Calculated properties

Au2Ba5Rh(100) slab [Pbam], d_slab = 9.0 Å / HISS / computed energy band gap: 0.00 eV
FeNi7Pd2 [P2/m], substitutional Cu impurity at the Pd site (Cu_Pd), 1-in-6 replacement / r²SCAN / substitutional energy: -0.05 eV
1T'-tantalum ditelluride [C2/m], substitutional As impurity at the Te site (As_Te) (site 2 of 3), 1-in-18 replacement / PET-OMat-S (machine-learned potential) (remark: doubtful: it includes the strain energy of another functional's geometry) / substitutional energy: 0.64 eV
Rb2Pt3Se4 [Fmmm], Ba substituting for Rb, 1 in 8 / PET-MAD-S 1.6 (machine-learned potential) / substitutional energy: -1.22 eV
Ga5N2P3 [Cm] / GGA-PBEsol / computed highest occupied to lowest unoccupied eigenvalue gap: 0.000 eV
ordered Sn0.25Si0.75 [Pm], neutral Sn monovacancy (V_Sn) (site 1 of 3), Si-rich limit, 24-atom supercell / SevenNet-l3i5 (machine-learned potential) / E_f: 0.77 eV
Si3Ti2 [P6_3/mmc], substitutional Zr impurity at the Ti site (Zr_Ti), 1-in-16 replacement / vdW-DF-C09 (remark: doubtful: it includes the strain energy of another functional's geometry) / substitutional energy: -0.26 eV
calcium metavanadate [C2/m], substitutional Se impurity at the O site (Se_O) (site 1 of 3), 1-in-36 replacement / WC (remark: doubtful: it includes the strain energy of another functional's geometry) / substitutional energy: 3.51 eV
Tl2Cu2HfS4 [C2/m], (010) surface, 3.7 Å film / LDA / computed minimum direct band gap: 0.933 eV
WRuO4 [Cmmm] / GGA-PBEsol / ΔH_f: -1.59 eV atom⁻¹
In2MnZr2S6 [C2/m], neutral Cu interstitial, 33-atom cell / SCAN+rVV10 (remark: not the ground state) / computed largest gap near E_F: 0.583 eV / computed highest occupied to lowest unoccupied eigenvalue gap: 0.000 eV
TcSi [P213], neutral Tc vacancy, 32-atom cell / GGA-PBEsol / density of states within about 0.4 eV of the Fermi energy: 0.685 states/eV per atom